DFT results

formula & space group & case & functional & remark & result \\
\hline
InMe3 adsorbed on Ru(0001), with a full layer of H in fcc hollows & - & coverage 0.99 per nm², intact & r2SCAN+rVV10 & - & energy cost of deforming the surface to its adsorbed geometry 0.01 eV; adsorbate contribution to the deformation energy 0.08 eV; interaction energy between the deformed adsorbate and the deformed surface -0.82 eV; change in nonlocal dispersion energy on adsorption -0.49 eV \\
amorphous SiO$_{2}$ with 4.1 OH/nm² & - & Si(NCO)4 adsorbed, 1.45 nm² cell & r2SCAN+rVV10 & one patch of a glass that a learned potential made; the reference surface relaxed to a lower form; the slab has a lower form & shift in the slab cell's dipole moment caused by adsorption (positive end towards vacuum counted as positive) -0.13 e Å; adsorption-energy ZPE correction 0.06 eV; entropy of adsorption in the harmonic approximation at 250 °C and 1 bar -227 J/(mol K) \\
monoclinic ZrO$_{2}$ & - & vacancy-vacancy pair (V$_{\mathrm{Zr}}$–V$_{\mathrm{O}}$), charge -1, spin 1/2, on the O site with 3 Zr at a mean 2.09 Å, about C1 symmetry, nucleus: O with 2 Zr at 1.93 to 2.00 Å, 2.82 Å from the atom with the most spin & DD-PBE0 on HSE06 geometries & this charge is never the stable one & a$_{iso}$(¹⁷O) -8.36 MHz; ¹⁷O dipolar hyperfine coupling T (A∥ = a$_{iso}$ + 2T) -5.12 MHz; oxygen-17 quadrupole coupling constant (QCC) 1.08 MHz; integrated spin magnetization in the atom's Voronoi volume 0.029 electrons \\
surface dissociation step CH$_{3}$C(CH$_{2}$)CH$_{2}$* + * → CH$_{3}$C(CH)CH$_{2}$* + H* on Al/Ni-terminated NiAl(110) & - & - & rev-vdW-DF2 & - & length of the breaking C-H bond in the transition state 1.78 Å; magnitude of the TS imaginary frequency with the slab atoms held fixed 694 cm^-1; net QTAIM charge on the adsorbate in the transition state -1.23 e; ZPE correction to the forward barrier -0.17 eV \\
bare (100) face of TiN & - & surface Ti atom (bonded to 5 N, and to Cl of the adsorbate; level with the adsorbate-free surface's top heavy atom; one of 4 alike) beside intact adsorbed TaCl5, coverage 0.86 per nm² & r2SCAN ΔSCF on r2SCAN+rVV10 geometries & its lab check passed, but had no case like this; its calibration, in a metal, may not carry over & Ti 2p3/2 core-level binding energy relative to E$_{F}$ (calibrated against one experimental peak) 454.93 eV \\
a-InGaZnO$_{4}$ (low density, 4.75 g/cc) & - & O atom (bonded to 2 Ga and 1 Zn; 2.98 Å from the defect) at an O vacancy holding one H (charge -1; as H on metal; the missing O was bonded to 2 Ga and 1 Zn; nearest metals Zn at 1.7 Å, Ga at 1.7 Å, Ga at 2.9 Å, Ga at 3.5 Å and In at 3.8 Å) & r²SCAN & not checked against measurements; a learned potential made the glass; metals trap two of the electrons, and in HSE06 such forms are almost never as stable as charge +1; without the cell's charged background, about 0.2 eV higher per unit of positive charge; with the core hole its sign may differ & initial-state O 1s core-level shift (CLS) from the mean O binding energy in the defect-free film 0.16 eV; defect-induced initial-state shift in the O 1s binding energy of the same atom -0.05 eV \\
nanosheet of WSe$_{2}$ with 5 layers arranged as AbA BcB AbA BaB AcA & - & sites lettered from the bottom, anions in capitals & rev-vdW-DF2 & not checked against measurements & lattice parameter fixed to that of the isolated monolayer 3.299 Å; binding energy per pair of adjacent layers 22.63 meV Å⁻²; electrostatic potential jump from the vacuum below to the vacuum above -53.2 mV; out-of-plane polarization P_2D (positive upward) -0.471 pC/m \\
one Mn atom on free-standing graphene with a six-atom hole (one ring) whose 6 rim atoms are replaced by O & - & - & r2SCAN+rVV10 & this method missed its lab check & binding strength at the deepest site, measured from the isolated atom (positive if bound) 1.13 eV; energy at the penetration transition state, referenced to the free atom -0.03 eV; energy at the most stable site relative to bulk Mn 2.32 eV; energy of the penetration transition state referenced to bulk Mn 3.43 eV; energy of the lowest-energy site referenced to the adatom on the pristine sheet -0.72 eV; energy relative to an adatom on the pristine sheet at the transition state for passing through 0.39 eV \\
(0001) surface of β-Si$_{3}$N$_{4}$ bearing 6.0 NH$_{2}$ and 6.0 NH per square nanometer & - & band of the N-H stretch of hydrogen-bonded NH2 bonded to two Si (the higher in wavenumber of 2 such; one mode per cell) at the reacting site after the step N-H* + MoF6 → N-MoF5* + HF, 1.5 nm² cell & r2SCAN+rVV10 & the product may have lower forms & average bond length for the stretching mode 1.044 Å; axial component of the bond's Cartesian interatomic force constant 29.1 eV/Å²; hydrogen-to-nitrogen distance in the hydrogen bond 1.80 Å \\
decomposition of adsorbed CC(O)CO to adsorbed CCO and adsorbed CO on the Mo(111) surface & - & - & rev-vdW-DF2 & this method missed its lab check & barrier height from the adsorbed reactant to the transition state 0.60 eV \\
zinc-doped Hf$_{0.5}$Zr$_{0.5}$O$_{2}$, antipolar orthorhombic phase (Pbca), 6.25% of cation sites doped, 3.12% of oxygen sites vacant as compensation & - & stress-free, one quasi-random Hf15Zr15Zn2O62 cell & r²SCAN & not checked against measurements & shortest cell edge in the pseudocubic setting 5.019 Å; intermediate axis length of the pseudocubic unit cell 5.098 Å; max(a$_{pc}$, b$_{pc}$, c$_{pc}$) 5.234 Å \\
wurtzite ZnO co-doped with Li (25% of cation sites) and In (25% of cation sites) & - & stress-free, one quasi-random Zn24Li12In12O48 cell & r2SCAN+rVV10 & this method missed its lab check & optical dielectric constant normal to the c-axis 4.28; ε$_{zz}$^∞ (z ∥ c) 4.39 \\
antipolar Pbca phase of ZrO$_{2}$ with Ga and Nb substituted on 3.12% and 3.12% of the cation sites, respectively & - & stress-free, one quasi-random Zr30GaNbO64 cell & r²SCAN & not checked against measurements & ΔE vs. Pca2_1 -3.5 meV per formula unit \\
initially clean amorphous Al$_{2}$O$_{3}$ after adsorption of 7.2 HCl/nm² & - & removal of one surface atom as AlCl3(g), 1.11 nm² cell & rev-vdW-DF2//r2SCAN+rVV10 & not checked against measurements; a rebuilt layer, which a real surface needn't reach; an upper bound; one patch of a glass that a learned potential made & energy of removal at the most favourable site found, using surface ligands where any are needed 1.97 eV \\
interstitial F in amorphous In-Ga-Zn oxide (In:Ga:Zn = 1:1:2) & - & at a site where it rests at charge -1 as a fluoride ion, with F bonded to Zn at 2.05 Å, In at 2.12 Å, Fermi level at the conduction band minimum, against ½F2 & HSE & a learned potential made the glass; not checked against measurements; one site in one model & formation energy at charge -1 -3.14 eV \\
zinc-blende InP & - & Ga incorporated on the P sublattice, net spin 2 μB at charge +2 and 3 μB at charge +1 & r²SCAN & one charge is never the lowest (negative U); the same atoms are lower as another defect; the spin is unsure; one charge would lose its carrier to a band; this method missed its lab check & (+2/+1) CTL above the VBM -0.15 eV; (+2/+1) CTL below the CBM 1.18 eV \\
Si-O scission by H$_{3}$PO$_{4}$ (aqueous, HSQ cluster model SiH(OH)$_{2}$-OSiH$_{3}$) & - & 3 further explicit waters, etchant at 1 mol/L, associative path & ωB97M-V/SMD//B3LYP-D4 & this method missed its lab check & E$_{elec}$(RC) rel. to isolated reactants -47.3 kJ/mol; electronic energy of the Si–O bond-forming first transition state with respect to the separated reactants -20.0 kJ/mol; electronic energy of the first intermediate (adduct) relative to the separated reactants -23.0 kJ/mol; second-step (H transfer) transition-state electronic energy relative to the reactants at infinite separation 7.5 kJ/mol; relative electronic energy of the second intermediate (adduct, separated reactants set to zero) 0.4 kJ/mol; electronic energy of TS3 (Si-O bond cleavage) relative to the separated reactants 3.9 kJ/mol \\
bare W(110) & - & reaction MoCl5 → MoCl4* + Cl* at a full inhibitor layer of 1-hexyne (bound by BuCCH → C6H9* + ½ H2; 5.4 per nm²), less one molecule per cell,, 1.48 nm² cell & rev-vdW-DF2//r2SCAN+rVV10 & not checked against measurements; an unconfirmed saddle; other bonds change too; the adsorbed precursor is ionized, so this holds only at about one per cell; the inhibitors move aside, over an unknown barrier; the top may be a constrained point on the way into the layer & energy barrier with respect to the adsorbed state 0.18 eV \\
zinc-blende GaAs & F-43m & Li on Ga's site, charge -2, no free-carrier scattering, 1e20 defects/cm³ & PBEsol (partly with r2SCAN force constants) + T-matrix and Boltzmann transport & the same calculation in r2SCAN missed its lab check on dopants that give free carriers; the change in the bonds probably reaches beyond the atoms calculated; from a small supercell, whose images affect the defect strongly & average defect scattering rate of 0.5 THz phonons from mass contrast alone 0.011 ns⁻¹; average defect scattering rate of 1 THz phonons from mass contrast alone 0.19 ns⁻¹; average defect scattering rate of 1.5 THz phonons from mass contrast alone 1.3 ns⁻¹; average defect scattering rate of 2 THz phonons from mass contrast alone 6.9 ns⁻¹; average defect scattering rate of 3 THz phonons from mass contrast alone 40 ns⁻¹; average defect scattering rate of 4 THz phonons from mass contrast alone 10 ns⁻¹ \\
the reaction AlBrCl2* → AlBrCl* + Cl* on Al/Sc-terminated Al3Sc(111) & - & - & rev-vdW-DF2 & this method puts whole depositions too far uphill & reaction energy with each species adsorbed separately -0.12 eV \\
gas-phase dissociation SiPhCl2⁺ → SiPhCl + Cl⁺ & - & - & ωB97M-V//ωB97X-D3(BJ) & not checked against measurements & energy of dissociation at 0 K 9.43 eV \\
Rh(acac)(cod) adsorbed on Rh(211) & - & acac: acetylacetonate, cod: 1,5-cyclooctadiene & optB88-vdW//rev-vdW-DF2 & the same calculation in rev-vdW-DF2 missed its lab check & adsorption energy (negative values indicate binding) -3.02 eV; E$_{f}$ (vs. Rh(s), CH$_{4}$(g), H$_{2}$O(g), H$_{2}$(g)) 10.32 eV \\
4H-SiC & P63mc & interstitial Li & HSE06 + a hydrogenic model with r2SCAN's band mass & a lower state may be missing; the host's gap may be too narrow; this method missed its lab check & (+1/0) CTL above the VBM 3.09 eV; (+1/0) CTL below the CBM 0.05 eV \\
hydrogen-passivated silicon (110) surface outside the reaction site & - & reaction SiCl4(g) → SiCl3* + Cl* (dissociative adsorption) at two top atoms that surface each other across a trough (bare Si and bare Si), 1.25 nm² cell & transition-state theory on HSE06-D3(BJ)//r2SCAN+rVV10 & r2SCAN+rVV10 missed its lab check on barriers & log10 r (r in s⁻¹ per free site), from the gas phase at 1 Torr and 400 °C 0.5; log10 r (r in s⁻¹ per free site), from the gas phase at 1 Torr and 600 °C 0.9; log10 r (r in s⁻¹ per free site), from the gas phase at 1 Torr and 800 °C 1.2; log10 r (r in s⁻¹ per free site), from the gas phase at 1 Torr and 1000 °C 1.4; log10 k$_{ads}$→TS (k in s⁻¹) at 400 °C 8.0; log10 k$_{ads}$→TS (k in s⁻¹) at 600 °C 9.0 \\
YCuPb & P6$_{3}$mc & r2SCAN structure & r2SCAN + spin-orbit coupling & - & ρ₀λ product along a (constant mean free path approximation) 67.5 ×10⁻¹⁶ Ω m²; c-axis ρ₀λ figure of merit in the constant-mean-free-path approximation 147 ×10⁻¹⁶ Ω m²; ratio λ/⟨σ⟩ of mean free path to direction-averaged conductivity (constant λ) 82.3 ×10⁻¹⁶ Ω m² \\
gas-phase dissociation SiMe2(NHMe) → SiMe2 + NHMe & - & - & ωB97M-V//ωB97X-D3(BJ) & not checked against measurements & bond dissociation energy (BDE) at 0 K 3.03 eV \\
added Ru atom in a-SiN:H (H content 20 at.%) & - & Fermi level at mid-gap & r²SCAN & not checked against measurements; the glass is a bond-switching model & energetically favoured charge state 0.00 e \\
missing C atom near the interface of SiO$_{2}$ on the polar faces of 4H-SiC & - & 5.8 Å into the 4H-SiC from interface 2, the C face, (000-1), of 4H-SiC against SiO2, at a site bonded to 4 Si & HSE & one site in one model; a metastable level; this method missed its lab check; includes rebonding & vertical transition level for charge -1 to -2 above the VBM of 4H-SiC 3.31 eV; E(q = -2, geometry of q = -1) − E(q = -2, relaxed geometry) 0.64 eV; vertical transition level for charge -2 to -1 above the VBM of 4H-SiC 2.12 eV; E(q = -1, geometry of q = -2) − E(q = -1, relaxed geometry) 0.54 eV; offset ΔQ of the potential energy minima in the configuration coordinate diagram, -1/-2 2.8 amu^½ Å \\
Mo$_{5}$SiB$_{2}$ & I4/mcm & r2SCAN structure & r2SCAN + Boltzmann transport with a constant mean free path & this method missed its lab check; the bands' parts of the mean Hall coefficient nearly cancel, so unequal scattering could change even its sign & Hall carrier concentration n$_{H}$ at 295 K (from the magnitude of the mean R$_{H}$) 13.2 ×10²² cm⁻³; carrier Hall mobility normalised to a mean free path of 1 nm at 295 K 0.467 cm² V⁻¹ s⁻¹ \\
free-standing (010) slab of polar orthorhombic (Pca21) HfO$_{2}$ with 4 cation layers & - & polar axis c, with 2 H2O taken up on each face per 26 Å² cell & r2SCAN+rVV10 & not checked against measurements & polar displacement at the film center normalized to the bulk value (along the bulk polar direction) 106 %; mid-film cation–anion polar displacement (in-plane magnitude) 0.305 Å; unsigned cation–anion polar displacement along the film normal at mid-thickness 0.000 Å \\
organosilica glass (SiCOH) with Si:CH3 = 3:1 (model composition Si$_{30}$C$_{10}$O$_{55}$H$_{30}$) & - & reaction Si-CH3 + NH3 → Si-NH2 + CH4 of one molecule with one Si-CH3 bond, mean over 3 typical bonds & r2SCAN+rVV10 & this method missed its lab check on reaction energies; the glass is a bond-switching model & ΔE$_{r}$ (free gas + empty glass → reacted glass + free gaseous byproduct, < 0 if favorable) -0.67 eV \\
C & Fd-3m & Sb on C's site, neutral, 1 unpaired electron & r²SCAN & rough, as its electronic state depends on the k-points; the force constants are rough; sensitive to a small gap between the defect's levels & on-site force constant of Sb along the softest direction 49.6 eV/Å²; on-site IFC of Sb (intermediate axis) 60.1 eV/Å²; on-site force constant of Sb along the stiffest direction 60.1 eV/Å² \\